Calculated properties

| Formula | Symmetry | Theory | Remark | Result |
|---|---|---|---|---|
| Ca$_{2}$GeO$_{4}$ | P2$_{1}$/c | r²SCAN | - | hole effective mass along a 2.1 mₑ; m$_{h}$* along b 20 mₑ |
| Ti$_{6}$ZnSb | P$\bar{6}$m2 | r²SCAN | - | enthalpy of formation -0.26 eV/atom |
| La3Ag3Sb4 | I-43d | r2SCAN+rVV10 shifted to the HSE06 gap | - | refractive index in the long-wavelength limit 4.37; high-frequency relative permittivity 19.1; 589 nm refractive index 4.36; direct absorption edge (α = 1 μm⁻¹) 1.03 eV; calculated absorption onset relative to the band gap 0.21 eV; direct absorption edge (α = 10 μm⁻¹) 1.49 eV |
| Na2TiF6 | P321 | r2SCAN+SOC | - | valence-band spin splitting 13 meV; spin-orbit-induced spin splitting in the conduction band 0.00 meV |
| TbErNCl$_{3}$ | C2/m | HSE | 4f levels left out | calculated energy band gap 3.08 eV |
| Na4Y3NpTe8 | R-3m | r2SCAN+rVV10 | - | nearest-neighbour Y–Te distance 3.09 Å; nearest-neighbour Np–Te distance 3.14 Å; nearest-neighbour Na–Te distance 3.18 Å |
| Cs4Au3As | Pmm2 | r²SCAN | - | electronic DOS at the Fermi energy 0.11 per eV per atom |
| BaTeF | C2/m | r2SCAN+rVV10 | - | 46 component of the elastic stiffness tensor in Voigt notation -2.4 GPa |
| LiTlFeCl5 | C2/c | HSE | - | calculated E$_{g}$ (direct) 2.69 eV; calculated E$_{gap}$ with SO coupling 2.67 eV |
| LaCrSe3 | Pnma | r²SCAN | - | rate of change of the band gap with pressure -18.3 meV/GPa; calculated bandgap volume deformation potential α$_{V}$ 1.37 eV; calculated volume deformation potential of the minimum direct band gap 1.37 eV; d ln M/d ln V 0.42; modulus of hydrostatic compression 74.6 GPa |
| Ba$_{4}$PbTeBr$_{2}$ | P2/m | r2SCAN+rVV10 | - | average Ba Bader charge 1.31 e; average Pb Bader charge -2.02 e; average Te Bader charge -1.44 e; average Br Bader charge -0.90 e |
| Ce$_{6}$TiSi$_{2}$S$_{14}$ | P3 | r²SCAN | - | sulfur 3p occupation number per atom 4.6; DOS-weighted average of E − E$_{VBM}$ over occupied S 3p states -3.72 eV |